First-principles data

With r2SCAN+rVV10, we obtain for a loss peak (mostly the O-H stretch of weakly hydrogen-bonded OH bonded to Si; the lower in wavenumber of 2 such) in the infrared difference spectrum (after less before, reacting groups only, field normal to the surface, 20 cm-1 line width) of the step O-H* + O-MoCl4* → (O)2MoCl3* + HCl (earlier: MoCl5 binds at O-H and loses Cl as HCl) on a-SiO$_{2}$ terminated by OH at an areal density of 4.1 nm⁻² (1.5 nm² surface cell) (remark: not checked against measurements; one small patch, and a learned potential made the glass; the product may have lower forms) a magnitude of the negative IR difference peak per cell, as the intensity of one line of equal height of 120 km/mol.
Calculations on interstitial O in amorphous InGaZnO4 of low density (4.75 g/cm³) (at a site where it rests at charge 0 as a peroxide ion, with O bonded to In at 2.17 Å, In at 2.25 Å, and O bonded to Zn at 2.09 Å, In at 2.16 Å, Fermi level at the conduction band minimum, against ½O2) with hybrid DFT (HSE06) (remark: a learned potential made the glass; not checked against measurements, and a related check on crystals missed; a single hole may be bound too weakly; one site in one model; includes a lasting rearrangement of the glass) yield an E$_{f}$ (q = -1) of -0.01 eV.